DFT results

MgAt2 (P42/nmc)
functional: r2SCAN+D3(BJ)
average volume per atom: 43.5 Å³/atom